Calculated properties

RPBE//rev-vdW-DF2 predicts that cyclo[CH2CHCHCHCHCH] adsorbed on Si/Ti-terminated C54-TiSi2(131) (axes a < b < c) (remark: the same calculation in rev-vdW-DF2 missed its lab check) has a reaction energy of formation from gaseous CH4 and gaseous H2 of 7.25 eV.
optB88-vdW//rev-vdW-DF2 gives atomic H adsorbed on Al/Ni-terminated NiAl(110) precovered with 3.2 PF3 per nm² (0.94 nm² cell) (remark: the same calculation in rev-vdW-DF2 missed its lab check on clean surfaces) an E_form (ref. H2(g)) of -0.26 eV and a shift in adsorption energy vs. the clean surface (positive if weaker) of -0.01 eV.
RPBE//rev-vdW-DF2 gives atomic Ir adsorbed on Si-terminated IrSi(011) (axes b < a < c) precovered with 10.2 P per nm² (1.57 nm² cell) (remark: the same calculation in rev-vdW-DF2 missed its lab check on clean surfaces; the surface itself rearranges; the layer rearranges into a higher form than its reference, and a lower one may exist; an adsorbed state may be short-lived) a formation energy relative to Ir(s) of 0.42 eV and a shift in adsorption energy vs. the clean surface (positive if weaker) of -0.66 eV.
HSE06 (relaxed in HSE06) gives oxygen interstitial (O_i) in amorphous Ga-Zn oxide with Ga:Zn = 2:1 (at a site where it rests at charge 0 as a peroxide ion, with O bonded to Ga at 1.90 Å, and O bonded to Zn at 2.05 Å, Zn at 2.08 Å, Ga at 2.19 Å, Fermi level at the conduction band minimum, against ½O2) (remark: a learned potential made the glass; not checked against measurements, and a related check on crystals missed; one site in one model) a defect formation energy, q = 0 of 0.85 eV.
r2SCAN predicts that Ga replacing Hf near the interface of an amorphous HfO2 layer on amorphous InGa3Zn2O8 (6.1 Å into the amorphous HfO2 from interface 1, at a site bonded to 7 O, Fermi level at the VBM of amorphous InGa3Zn2O8, against α-Ga and hcp Hf) (remark: one site in one model; not checked against measurements) has a formation energy (q = 0) of 7.86 eV and a formation energy (q = -1) of 8.42 eV.
r2SCAN+rVV10//rev-vdW-DF2 gives adsorbed SiHI2 on the silicon-terminated (10-12) surface of NbSi2 already bearing 3.9 N(CH3)2 per square nanometer (1.53 nm² of surface per periodic cell) (remark: the same calculation in rev-vdW-DF2 missed its lab check on clean surfaces; the surface itself rearranges; a bond is so stretched that an adsorbate may be little more than its pieces; the layer rearranges into a higher form than its reference, and a lower one may exist; an adsorbed state may be short-lived) a formation energy w.r.t. HI(g) + SiH4(g) + H2(g) of -2.07 eV and a shift in adsorption energy vs. the clean surface (positive if weaker) of 0.55 eV.
rev-vdW-DF2 predicts that Rh(cyclo[C(CH2)CHCHCHCH]) adsorbed on Rh(100) (remark: this method missed its lab check; an adsorbate's ring lies on the surface, and has nearly left its metal) has a formation energy with Rh(s), CH4(g) and H2(g) as reference states of 4.66 eV.
HISS predicts that near-interface Al_Si in SiO2/4H-SiC (polar faces) (5.9 Å into the 4H-SiC from interface 1, the Si face, (0001), of 4H-SiC against SiO2, at a site bonded to 4 C, Fermi level at the VBM of 4H-SiC, against fcc Al and Si) (remark: one site in one model; a hybrid's energy for a metal is a doubtful reference; not checked against measurements) has a formation energy (q = 0) of 2.07 eV and a formation energy (q = -1) of 2.84 eV.
DD-PBE0 predicts that chlorine incorporated in place of oxygen in an amorphous InGaZnO4 network quenched at 270 kelvin per picosecond (mean over sites, Fermi level at the conduction band minimum, against ½Cl2 and ½O2) (remark: a learned potential made the glass; not checked against measurements) has a defect formation energy, q = +1 of 2.23 eV.
rev-vdW-DF2 predicts that SiF3 adsorbed on Si-terminated tetragonal WSi2(112) precovered with 14.5 Si per nm² (1.24 nm² cell) (remark: this method missed its lab check on clean surfaces; an adsorbed state may be short-lived; the search may have missed a lower arrangement of the layer) has a formation energy w.r.t. HF(g) + SiH4(g) + H2(g) of -4.67 eV and a shift in adsorption energy vs. the clean surface (positive if weaker) of -0.02 eV.
RPBE//rev-vdW-DF2 predicts that ZnCl adsorbed on Ru(0001) precovered with 15.7 Zn per nm² (1.02 nm² cell) (remark: the same calculation in rev-vdW-DF2 missed its lab check on clean surfaces) has a formation energy with Zn(s), HCl(g) and H2(g) as reference states of -0.76 eV.
HSE06 predicts that In-for-As substitution near the interface of HfO2 with In-terminated InAs(001) (8.2 Å into the InAs from interface 1, the upper cation-terminated (001) face of InAs against HfO2, at a site bonded to 4 In, Fermi level at the VBM of InAs, against tetragonal In and grey As) (remark: one site in one model; includes a wider rearrangement of the stack; its depth differs with its charge; a hybrid's energy for a metal is a doubtful reference; not checked against measurements) has a formation energy (q = +4) of 2.60 eV.
RPBE//rev-vdW-DF2 predicts that CNH2 on Al-terminated D0₂₃-ZrAl3(110) (remark: the same calculation in rev-vdW-DF2 missed its lab check) has a formation energy w.r.t. CH4(g) + NH3(g) + H2(g) of 2.18 eV.
optB88-vdW//rev-vdW-DF2 gives SiI3 adsorbed on the (110) facet of tetragonal-phase MoSi2 terminated by molybdenum and silicon (remark: the same calculation in rev-vdW-DF2 missed its lab check) a formation energy w.r.t. HI(g) + SiH4(g) + H2(g) of -4.96 eV.
r2SCAN predicts that indium vacancy near the Al2O3/In0.5Ga0.5As(110) interface (2.6 Å into the In0.5Ga0.5As from interface 2, the lower (110) face of In0.5Ga0.5As against Al2O3, at a site bonded to 4 As, Fermi level at the VBM of In0.5Ga0.5As, against tetragonal In) (remark: one site in one model; includes a wider rearrangement of the stack; the defect moves or rebonds away from this site; not converged with the cell's size; an unsure charge correction; not checked against measurements) has a formation energy (q = -1) of 1.16 eV.
rev-vdW-DF2 gives Al(CH3)2 adsorbed on Al-terminated Al3Ta(110) precovered with 17.2 Al per nm² (1.4 nm² cell) (remark: this method missed its lab check on clean surfaces) a formation energy with Al(s), CH4(g) and H2(g) as reference states of 0.66 eV and a shift in adsorption energy vs. the clean surface (positive if weaker) of -0.01 eV.
RPBE//rev-vdW-DF2 gives adsorbed CHOH on Mo(110) with preadsorbed CO at 7.1 per nm² (1.12 nm² of surface per periodic cell) (remark: the same calculation in rev-vdW-DF2 missed its lab check on clean surfaces) a formation energy w.r.t. CH4(g) + H2O(g) + H2(g) of 2.16 eV.
HISS gives an O vacancy near the interface of Al2O3 on Ge(001) (6.0 Å into the amorphous Al2O3 from interface 1, the upper (001) face of Ge against Al2O3, at a site bonded to 3 Al, Fermi level at the VBM of Ge, against O2 molecules) (remark: one site in one model; includes a wider rearrangement of the stack; not converged with the cell's size; a lower structure may be missing; not checked against measurements) a formation energy (q = +2) of 1.39 eV.
HISS predicts that a near-interface oxygen vacancy in the Al2O3/As-terminated GaAs(001) stack (1.8 Å into the amorphous Al2O3 from interface 1, the upper As-terminated (001) face of GaAs against Al2O3, at a site bonded to 3 Al, Fermi level at the VBM of GaAs, against O2 molecules) (remark: one site in one model; not checked against measurements) has a formation energy (q = 0) of 6.44 eV, a formation energy (q = -1) of 8.12 eV and a formation energy (q = -2) of 9.79 eV.
rev-vdW-DF2 gives SiH2Cl adsorbed on a Co/Si-terminated CoSi(100) slab already carrying 1.3 iPr-amd per nm² (1.56 nm² cell, iPr-amd: N,N'-diisopropylacetamidinate) (remark: this method missed its lab check on clean surfaces) a formation energy w.r.t. SiH4(g) + HCl(g) + H2(g) of -2.48 eV.
r2SCAN predicts that interstitial H in the near-interface region of the Al2O3/In-terminated InAs(001) system (4.5 Å into the amorphous Al2O3 from interface 2, the lower cation-terminated (001) face of InAs against Al2O3, bonded to 1 O at charge +1, bonded to 2 Al at charge -1, Fermi level at the VBM of InAs, against H2 molecules) (remark: one site in one model; includes a wider rearrangement of the stack; not converged with the cell's size; not checked against measurements) has a formation energy (q = +1) of -1.10 eV.
r2SCAN+rVV10//rev-vdW-DF2 predicts that OH* on Si-terminated HfSi(210) (cell axes b < c < a) (remark: the same calculation in rev-vdW-DF2 missed its lab check) has a reaction energy of formation from gaseous H2O and gaseous H2 of -1.32 eV.
r2SCAN gives extra O atom at an interstitial site near the amorphous ZrO2/amorphous SiO2 interface (depth of 0.6 Å in amorphous ZrO2 from interface 1, 2 O neighbor(s) in charge state +2, 2 Si and 1 Zr neighbor(s) in charge state -2, EF = E_VBM of a-ZrO2, referenced to molecular O2) (remark: one site in one model; includes a wider rearrangement of the stack; the defect moves or rebonds away from this site; not converged with the cell's size; its depth differs with its charge; not checked against measurements) a formation energy (q = -1) of 1.99 eV.
DD-PBE0 gives O at an interstitial site in amorphous In-Ga-Zn oxide (In:Ga:Zn = 1:2:1 at. ratio) (at a site where it rests at charge 0 as a peroxide ion, with O bonded to Ga at 1.87 Å, Zn at 2.22 Å, and O bonded to Zn at 1.96 Å, In at 2.15 Å, Fermi level at the conduction band minimum, against ½O2) (remark: a learned potential made the glass; not checked against measurements, and a related check on crystals missed; one site in one model; includes a lasting rearrangement of the glass) a defect formation energy, q = -2 of -2.07 eV.